Formula, Case, Method, Remark, "O 1s core ionization energy (relative to the vacuum level of the surface with no adsorbate, calibrated using one experimental peak) [eV]", Oxygen 1s core-electron binding energy shift (ΔCEBE) from the same level in the substrate [eV]
amorphous SiO2 with 4.1 OH per nm², "O atom (in a molecule with no bond to the surface; bonded to C; accepting 2 H bonds from O) of intact adsorbed acetic acid, coverage 0.69 per nm²", HSE06 ΔSCF on r2SCAN+rVV10 geometries, "its lab check passed, but had no case like this; one small patch, and a learned potential made the glass; the surface is metastable, as it has a lower form", 538.34, 0.17